Tl5Nb2S4Cl9 (No. 71) / r²SCAN+rVV10 / ΔH_f -1.26 eV atom⁻¹
Ba3MnAs3 (Cmce) / r²SCAN+rVV10 / ΔH_f -1.18 eV atom⁻¹
cobalt rhodium sulfide (Co3RhS6) (No. 148) / r2SCAN / ΔH_f -0.49 eV atom⁻¹
lithium copper chloride (Li2CuCl3) (No. 44) / r2SCAN / ΔH_f -1.56 eV atom⁻¹
chromium palladium boride (Cr3PdB3) (No. 63) / r2SCAN / ΔH_f -0.19 eV atom⁻¹
K3LuP2 (Ibam) / r²SCAN+rVV10 / ΔH_f -0.82 eV atom⁻¹
yttrium rhodium silicide (Y3Rh7Si4) (No. 12) / r2SCAN / ΔH_f -1.07 eV atom⁻¹
Ti-Rh-Pd compound Ti5RhPd4 (No. 123) / r2SCAN / ΔH_f -0.59 eV atom⁻¹
WRh5Ga4 (P4/mmm) / r2SCAN / ΔH_f -0.59 eV atom⁻¹
ZnGeN2 (No. 14) / r2SCAN / ΔH_f -0.26 eV atom⁻¹
Sr-Pd-Zn compound Sr3Pd2Zn4 (No. 12) / r2SCAN / ΔH_f -0.45 eV atom⁻¹
Mg-Ag-Ga compound Mg4Ag3Ga2 (No. 12) / r2SCAN / ΔH_f -0.13 eV atom⁻¹